tetragonal CoFe₇N₂ (space group P4/mmm) by r2SCAN meta-GGA => magnetic moment per atom 2.07 μB per atom
CuI (space group P3m1), -2% biaxial strain in the (0001) plane by PBE+D3(BJ) => directional harmonic mean hole mass ⟨1/m_h*⟩⁻¹ 0.610 mₑ, energy relative to the unstrained structure 5.641 meV/atom, average of the two in-plane principal stresses (tension taken as positive) -1.786 GPa [expt.: unstrained CuI (F-43m): hole mass = 1.4 m_e (from emission band temperature shift, exciton-electron collision emission)]
tetragonal NaCuS (space group P4/nmm), (001) in-plane biaxial strain of +1% by DFT-LDA => volume 15.8 Å^3/atom
rhombohedral Ta₃Ni₄ (space group R-3) by EAM (force field) (remark: without LO-TO splitting) => highest phonon wavenumber at q = 0 (without LO–TO splitting) 283 cm-1
trigonal Al₃P₂As (space group P3m1) by r²SCAN+rVV10 (remark: without LO-TO splitting) => highest phonon wavenumber at q = 0 (without LO–TO splitting) 448 cm-1
trigonal ordered Ge₀.₇₅Si₀.₂₅ (space group P3m1), +2.4% [1-100] uniaxial strain by GFN1-xTB (tight binding) => volume 24.0 Å^3/atom
Mo3CrN4 (space group P-6m2), -0.8% biaxial strain in the (0001) plane by SevenNet-0 (machine-learned potential) => volume 9.9 Å^3/atom
monoclinic ordered PtS₀.₅Se₁.₅ (space group C2/m) by optB88-vdW (remark: doubtful: it relaxed to a cell whose proportions differ from the given one's by over 8%) => volume 21.4 Å^3/atom